Calculated properties

Within r2SCAN, an O atom (bonded to 1 In, 1 Ga and 2 Zn; 2.74 Å from the defect) at interstitial H (charge -1; as H on metal; nearest metals Ga at 1.7 Å, Zn at 1.7 Å, Zn at 2.7 Å, Ga at 3.3 Å and Ga at 3.3 Å) in a-InGaZnO4 (remark: not checked against measurements; a learned potential made the glass; usually not the lowest form at this charge; includes a lasting rearrangement of the glass; without the cell's charged background, about 0.2 eV higher per unit of positive charge; with the core hole its sign may differ) is found to have an initial-state contribution to the O 1s binding energy shift from the average over O atoms in the defect-free film of 0.47 eV and an initial-state oxygen 1s core-electron binding energy minus that of the same atom without the defect of -0.08 eV.